Within HSE06, a carbon dopant on an oxygen site in α-aluminum oxide (charge +1, spin 1/2, about C1 symmetry, nucleus: Al with 6 O at 1.83 to 1.97 Å, 2.92 Å from the atom with the most spin) (remark: this charge is never the stable one) is found to have a ²⁷Al CQ of 4.99 MHz, a quadrupolar asymmetry parameter ηQ of 0.71, a spin-up minus spin-down electron count in the atom's Voronoi cell of 0.005 electrons, a s-orbital spin population in the atom's PAW sphere of 0.002 electrons, a p-orbital spin population in the atom's PAW sphere of 0.003 electrons and a Nd↑ − Nd↓ in the atom's PAW sphere of 0.001 electrons. Si on Al's site in wurtzite AlN (P63mc) (charge 0, spin 1/2, about Cs symmetry, nucleus: Al with 4 N at 1.88 to 1.95 Å, 2.85 Å from the atom with the most spin, mean of 2 alike) was studied in DD-PBE0 on HSE06 geometries (remark: this charge is never the stable one), where its ²⁷Al CQ equals -2.74 MHz and its spin-up minus spin-down electron count in the atom's Voronoi cell equals 0.113 electrons.